DFT results

Formula, Space group, Case, Functional, Remark, Surface energy [J/m^2]
platinum cadmium antimonide Pt2CdSb, "Fm-3m, No. 225", (331) surface plane, r2SCAN+rVV10, -, 0.8
thulium nickel arsenide Tm2Ni12As7, "P-6, No. 174", "(10-10) surface plane, ISPIN = 1", r2SCAN, -, 1.1
zirconium nitride Zr2N, "P-3m1, No. 164", (0001) surface plane, r2SCAN, -, 1.9
gold scandium oxide AuScO2, "P63/mmc, No. 194", (20-21) surface plane, r2SCAN, may be polar, 1.1
zirconium platinum silicide ZrPt2Si2, "I4/mmm, No. 139", (112) surface plane, r2SCAN, -, 1.4
La-Pb-Bi compound La4Pb2Bi, "I-42d, No. 122", (103) surface plane, r2SCAN+rVV10, -, 1.0
iron aluminum germanide Fe6AlGe, "P4/mmm, No. 123", (112) surface plane, r2SCAN, -, 1.9
MnP-type cobalt monophosphide(210), -, -, r2SCAN, -, 1.2
orthorhombic B3Ni4(301), -, ISPIN = 1, r2SCAN, -, 2.5
calcium monoaluminate(010), "Pna21, No. 33", -, r2SCAN, -, 1.1
scandium zinc oxide Sc3Zn3O, "Fd-3m, No. 227", (311) surface plane, r2SCAN, -, 1.6
B8F32Ga7Mn(001), "P1, No. 1", -, r2SCAN, perhaps lowered by a distortion, 0.1